DFT results

## low-density amorphous structure of InGaZnO4 at 5.53 grams per cubic centimetre, O atom (bonded to 1 Ga and 3 Zn; 3.55 Å from the defect) at interstitial H (charge +1; as a hydroxyl; nearest metals Zn at 2.4 Å, Ga at 2.7 Å, Zn at 2.8 Å, Ga at 2.8 Å and Zn at 2.9 Å)
LAK on r2SCAN geometries results
remark: such values missed their lab check; a learned potential made the glass; the sign means little, as η is near 1
quadrupole coupling C_Q of ¹⁷O: 2.16 MHz

## a-Ga-Zn-O (cation ratio Ga:Zn = 1:1), O atom (bonded to 2 Ga and 2 Zn; 2.14 Å from the defect) at interstitial H (charge +1; as a hydroxyl; nearest metals Zn at 2.4 Å, Zn at 2.4 Å, Zn at 2.4 Å, Zn at 2.7 Å and Ga at 2.7 Å)
LAK on r2SCAN geometries results
remark: such values missed their lab check; a learned potential made the glass
quadrupole coupling C_Q of ¹⁷O: -3.36 MHz

## a-In-Zn-O (cation ratio In:Zn = 5:1), O atom (bonded to 3 In and 1 Zn; 2.49 Å from the defect) at an O vacancy holding two H (charge +2; as one H on metal and a hydroxyl; the missing O was bonded to 3 In; nearest metals In at 2.0 Å, In at 2.1 Å, In at 2.3 Å, Zn at 3.4 Å and In at 3.6 Å)
DFT-r2SCAN results
remark: such values missed their lab check; a learned potential made the glass
quadrupole coupling C_Q of ¹⁷O: -2.76 MHz
field-gradient asymmetry η: 0.17

## a-In-Ga-O (cation ratio In:Ga = 1:5), O atom (bonded to 3 Ga; 3.26 Å from the defect) at an O vacancy (charge 0; the missing O was bonded to 3 Ga; nearest metals Ga at 1.5 Å, Ga at 1.6 Å, Ga at 2.1 Å, Ga at 3.3 Å and Ga at 3.4 Å)
LAK on r2SCAN geometries results
remark: such values missed their lab check; a learned potential made the glass
quadrupole coupling C_Q of ¹⁷O: 4.63 MHz

## a-In-Zn-O (cation ratio In:Zn = 1:1), O atom (bonded to 3 In and 1 Zn; 3.87 Å from the defect) at an O vacancy with one H 2.0 Å away (charge -1; as H on metal; the missing O was bonded to 1 In and 3 Zn; the metals nearest to the vacant site are In at 1.6 Å, Zn at 1.9 Å, Zn at 2.1 Å, Zn at 2.6 Å and Zn at 3.3 Å)
LAK on r2SCAN geometries results
remark: such values missed their lab check; a learned potential made the glass; it may ionize in a larger cell; metals trap two of the electrons, and in HSE06 such forms are almost never as stable as charge +1
quadrupole coupling C_Q of ¹⁷O: -2.35 MHz

## a-In-Ga-O (cation ratio In:Ga = 2:1), O atom (bonded to 1 In and 2 Ga; 2.45 Å from the defect) at an O vacancy holding two H (charge 0; as two H on metals; the missing O was bonded to 2 In and 2 Ga; nearest metals In at 1.9 Å, Ga at 2.1 Å, In at 2.1 Å, Ga at 2.9 Å and Ga at 3.4 Å)
HSE06 on r2SCAN geometries results
remark: such values missed their lab check; a learned potential made the glass; includes a lasting rearrangement of the glass
quadrupole coupling C_Q of ¹⁷O: 5.90 MHz

## amorphous In-Ga oxide (In:Ga = 1:2), O atom (bonded to 2 In and 2 Ga at 1.90 to 2.28 Å), defect-free, quenched sample 6
DFT-r2SCAN results
remark: such values missed their lab check; a learned potential made the glass; the sign means little, as η is near 1
quadrupole coupling C_Q of ¹⁷O: -1.79 MHz
field-gradient asymmetry η: 0.95

## amorphous 3:1:1 indium-gallium-zinc oxide, O atom (bonded to 2 In and 1 Ga; 2.95 Å from the defect) at interstitial H (charge -1; as H on metal; nearest metals In at 1.8 Å, In at 2.3 Å, In at 2.7 Å, In at 3.0 Å and Ga at 3.2 Å)
HSE06 on r2SCAN geometries results
remark: such values missed their lab check; a learned potential made the glass; usually not the lowest form at this charge
quadrupole coupling C_Q of ¹⁷O: 3.33 MHz

## a-In-Zn-O (cation ratio In:Zn = 2:1), O atom (bonded to 3 In and 1 Zn at 1.99 to 2.29 Å), defect-free, quenched sample 8
DFT-r2SCAN results
remark: such values missed their lab check; a learned potential made the glass
quadrupole coupling C_Q of ¹⁷O: -1.95 MHz
field-gradient asymmetry η: 0.75

## a-Ga-Zn-O (cation ratio Ga:Zn = 2:1), O atom (bonded to 2 Ga and 1 Zn at 1.85 to 1.98 Å) (the lower in coupling of 2 such), defect-free, quenched sample 3
HSE06 on r2SCAN geometries results
remark: such values missed their lab check; a learned potential made the glass
quadrupole coupling C_Q of ¹⁷O: 3.81 MHz

## amorphous 2:3:1 indium-gallium-zinc oxide, O atom (bonded to 1 In, 1 Ga and 1 Zn at 1.84 to 2.07 Å), defect-free, quenched sample 8
DFT-r2SCAN results
remark: such values missed their lab check; a learned potential made the glass
quadrupole coupling C_Q of ¹⁷O: 5.66 MHz
field-gradient asymmetry η: 0.77

## amorphous Ga-Zn oxide (Ga:Zn = 1:5), O atom (neighbours Zn at 1.82 Å (which has 4 O), Zn at 1.88 Å (4 O), Zn at 1.92 Å (4 O); 3.14 Å from the defect) at an O vacancy holding one H (charge +1; as H on metal; the missing O was bonded to 4 Zn; nearest metals Zn at 1.8 Å, Zn at 1.9 Å, Zn at 2.6 Å, Zn at 2.7 Å and Zn at 3.1 Å)
DFT-r2SCAN results
remark: such values missed their lab check; a learned potential made the glass
quadrupole coupling C_Q of ¹⁷O: 4.50 MHz
field-gradient asymmetry η: 0.32